Simulation summary

1. tetragonal SrTiO3 (I4/mcm), Co on Ti's site, charge 0, spin 1/2, about C1 symmetry, nucleus: Sr with 12 O at 2.68 to 2.83 Å, 3.33 Å from the atom with the most spin: DD-PBE0 on HSE06 geometries (remark: some of the distortion may be the host's own) ⁸⁷Sr QCC (eQV_zz/h) -4.29 MHz, net unpaired spin inside the atomic Voronoi polyhedron 0.002 electrons